formula & space group & system & lab value & method & remark & result \\
\hline
trigonal AlFe2Co3 & P-3m1 & - & - & EAM (force field) & - & average volume per atom 11.9 Å3/atom \\
orthorhombic Bi2TaSbO8 & Immm & - & - & DFT (PBE) & - & θ_D from elastic constants 369.5 K \\
monoclinic YSc2In2N5 & Cm & neutral vacant scandium site (Vac_Sc) (site 2 of 2), 30-atom cell & - & DFT (PBEsol) & doubtful: the moment doesn't fit the electron count, so bands are partly filled on this k-mesh & calculated largest E_g near the Fermi energy 1.487 eV; calculated HOMO-LUMO energy gap ΔE_HL 0.000 eV \\
In3Al3P3Sb2As & Pmm2 & - & - & PBE+D3(BJ) & doubtful: it includes the strain energy of another functional's geometry & mixing enthalpy with respect to Pmm2 InAlPAs and Pmm2 InAlPSb 11.40 meV per atom \\
antifluorite K2O & Fm-3m & neutral Cu interstitial, 48-atom cell & - & r²SCAN+D4 & - & M_tot per cell 1 μ_B; maximum spin magnetic moment on a single atom 0.135 μ_B \\
titanium monosilicide & - & (010) film, about 8 Å thick, with Ta for the outermost Ti & - & DFT (r2SCAN) & - & calculated bandgap 0.00 eV \\
monoclinic CuGaBr4 & P2/m & sheet, 2 layers & - & hybrid DFT (HSE06) & - & ionization energy 6.29 eV \\
NbMo2CrN4 & P-6m2 & Fe substituting for Cr, 1 in 4 & - & PET-OMat-S (machine-learned potential) & - & substitution energy 1.50 eV \\
cubic ordered Sn0.5Ge0.5 & F-43m & - & - & GFN1-xTB (tight binding) & - & shear modulus (VRH average) 22.33 GPa; VRH Young's modulus 60.12 GPa; c11 86.30 GPa; c12 54.39 GPa; c44 27.98 GPa \\
rhombohedral RbAgC2N2 & R-3 & - & - & HSE06@PBE & - & calculated bandgap 4.68 eV \\
InAlO3 & R32 & Pb substituting for In, 1 in 8 & - & DFT (PBE) & - & M_tot per cell 0.924 μ_B; maximum spin magnetic moment on a single atom 0.214 μ_B \\
tetragonal zirconia & - & - & band gap 5.8 eV (tetragonal) & DFT (r2SCAN) & - & calculated bandgap 4.60 eV \\
rhombohedral In3Te4 & R-3m & neutral interstitial tellurium (Te_i), 28-atom cell, Te-rich & - & PBE+D3(BJ) & - & formation energy E_f 1.75 eV \\
orthorhombic ordered Zr0.5Hf0.25Ti0.25O2 & Immm & - & - & DFT (PBEsol) & - & length of lattice vector a 6.319 Å; lattice parameter b 6.751 Å; unit cell dimension c 6.771 Å \\
triclinic CoCuAs4 & P-1 & - & - & PET-OMat-S (machine-learned potential) & without LO-TO splitting & highest-frequency Γ mode without LO–TO splitting 291 cm-1 \\
Mn3FeTe4 & P-3m1 & (10-10) surface, 7.1 Å film & - & DFT (PBEsol) & - & surface formation energy 0.66 J/m² \\
Mo4SSeTe6 & - & sheet & - & DFT (r2SCAN) & - & DOS within ~0.4 eV of E_F 0.299 states/eV per atom \\
trigonal AuNiSb2 & P-3m1 & - & - & PET-OMat-S (machine-learned potential) & - & compression modulus 92 GPa \\
rhombohedral ordered Na0.5Li0.5Ta0.75Nb0.25O3 & R3 & - & - & DFT (LDA) & - & enthalpy of formation -2.93 eV atom⁻¹ \\
hexagonal TiSiC2 & P63mc & - & - & DFT (PBE) & doubtful & static dielectric constant ε_0 19.3 \\
monoclinic PdNiSi2 & P21/m & gold dopant on a palladium site (Au_Pd), 1 in 8 & - & r²SCAN+rVV10+SOC & - & DOS within ~0.4 eV of E_F 0.321 states/eV per atom \\
wurtzite cadmium telluride(10-10) surface & - & 4.0 Å film & CdTe (F-43m): ionisation energy 5.7 eV & HSE06@PBE & - & ionization energy 5.73 eV \\
thortveitite-type cadmium pyroarsenate & - & - & - & DFT (PBEsol) & - & calculated bandgap 1.57 eV \\
monoclinic NiCu5(110) surface & C2/m & 9.8 Å film & - & DFT (PBE) & - & DOS within ~0.2 eV of E_F 0.384 states/eV per atom \\